{"formula": "CaSiP2O8", "sg": "C2/c", "case": "-2.4% uniaxial strain along [001]", "xc": "PET-OMat-S (machine-learned potential)", "strain energy [meV/atom]": 2.818, "uniaxial stress (tension positive) [GPa]": -3.308}
{"formula": "LaZnAlGaPb", "sg": "P4mm", "xc": "PBEsol", "calculated band gap Eg [eV]": 0.00}
{"formula": "InAl2GaAs2Bi2", "sg": "Cm", "xc": "PET-MAD-S 1.6 (machine-learned potential)", "Hill-averaged shear modulus GH [GPa]": 27.07, "Young's modulus (Voigt–Reuss–Hill average) [GPa]": 68.97, "isotropic Poisson ratio (VRH)": 0.274, "longitudinal wave velocity of the polycrystalline aggregate [km/s]": 3.857, "transverse elastic wave velocity in the polycrystal [km/s]": 2.153, "elastic-constant Debye temperature TD [K]": 233.2}
{"formula": "MgLa2HfO6", "sg": "R3", "case": "on the lattice of MgY2HfO6", "xc": "r2SCAN", "onset of the high-absorption region (α ≥ 10/μm) [eV]": 5.448, "optical reflectivity at a wavelength of 589 nm [%]": 13.24, "real refractive index (589 nm)": 2.144, "k (589 nm)": 0.000, "real refractive index (193 nm)": 2.473, "k (193 nm)": 1.096}
{"formula": "ZrSnSSe3", "sg": "Cm", "xc": "rev-vdW-DF2", "D(E) averaged from about 0.2 eV below to about 0.2 eV above EF [states/eV per atom]": 0.279}
{"formula": "In2Si4O11", "sg": "P-1", "xc": "HSE06+D3", "remark": "doubtful", "hole effective mass (harmonic mean over directions) [mₑ]": 6.160}
{"formula": "KLiCdSe2", "sg": "C2/m", "xc": "r2SCAN", "hole effective mass (harmonic mean over directions) [mₑ]": 0.657}
{"formula": "BaSr3Pb4Bi4S2", "sg": "Amm2", "xc": "SevenNet-l3i5 (machine-learned potential)", "remark": "without LO-TO splitting", "top zone-centre optical mode [cm^-1]": 241}
{"formula": "TiCoPtAl", "sg": "F-43m", "case": "+2.4% uniaxial strain along [001]", "xc": "WC", "mean atomic volume [Å3/atom]": 13.7}
{"formula": "ordered Si0.5Ge0.5", "sg": "P-6m2", "case": "+0.75% biaxial strain in the (10-10) plane", "xc": "PBEsol", "mean atomic volume [Å3/atom]": 21.7}
{"formula": "Co4NiCu", "sg": "P-6", "xc": "PBEsol", "formation energy from the elements [eV/atom]": 0.07}
{"formula": "LaLuCu2O4", "sg": "P-3m1", "xc": "GAM", "elastic stiffness constant C33 [GPa]": 213.1, "elastic stiffness constant C44 [GPa]": 13.47, "isotropic Poisson ratio (VRH)": 0.365, "longitudinal wave velocity of the polycrystalline aggregate [km/s]": 4.832, "transverse elastic wave velocity in the polycrystal [km/s]": 2.230, "elastic-constant Debye temperature TD [K]": 289.8}
{"formula": "MgHf2Ni4Al", "sg": "P-3m1", "xc": "r2SCAN", "cell parameter a [Å]": 4.108, "lattice parameter c [Å]": 7.950, "ρ [g/cm^3]": 9.189, "mean nearest-neighbour (NN) spacing [Å]": 2.516, "distance from nickel to the closest atom in its first coordination shell [Å]": 2.469, "largest Ni–ligand distance in the first coordination shell [Å]": 2.789}
{"formula": "Ta4SnC2As", "sg": "P-6m2", "case": "+0.8% biaxial strain in the (0001) plane", "xc": "HSE12s", "calculated band gap Eg [eV]": 0.00}
{"formula": "BeCd3Te3S", "sg": "R3m", "xc": "PBEsol", "softest optical mode frequency at q = 0 (negative if unstable) [cm^-1]": 38.08}
{"formula": "CuAlO2", "sg": "Pna21", "xc": "HSE06", "formation energy from the elements [eV/atom]": -2.08}
{"formula": "Ag3Pd3Sn2", "sg": "R3m", "case": "+2.25% shear strain between [0001] and [1-100]", "xc": "MACE-MPA-0 (machine-learned potential)", "strain energy [meV/atom]": 0.479, "shearing stress [GPa]": 0.386}
{"formula": "VRuPdSi3", "sg": "Pmm2", "xc": "HSE03", "D(E) averaged from about 0.2 eV below to about 0.2 eV above EF [states/eV per atom]": 0.379}
{"formula": "Sc4As2Se3", "sg": "C2/m", "xc": "HSE06", "calculated band gap Eg [eV]": 0.71}
{"formula": "Ga5B3N7As", "sg": "P3m1", "xc": "MACE-MPA-0 (machine-learned potential)", "remark": "doubtful: it includes the strain energy of another functional's geometry", "formation energy from the elements [eV/atom]": -0.30}
{"formula": "Si5CSn4", "sg": "R3m", "case": "-1% biaxial strain in the (11-20) plane", "xc": "GFN1-xTB (tight binding)", "strain energy [meV/atom]": 0.720, "average in-plane stress (tensile positive) [GPa]": -0.751}
{"formula": "PbCd2SeTe2", "sg": "P3m1", "xc": "PBEsol", "hole effective mass (harmonic mean over directions) [mₑ]": 0.292}
{"formula": "SbN9", "sg": "R-3", "case": "at 0.5 GPa", "xc": "HSE06+D3", "calculated band gap Eg [eV]": 3.81}
{"formula": "CsLiAgF6", "sg": "P-31c", "xc": "mBEEF", "remark": "doubtful: it includes the strain energy of another functional's geometry", "formation energy from the elements [eV/atom]": -1.98}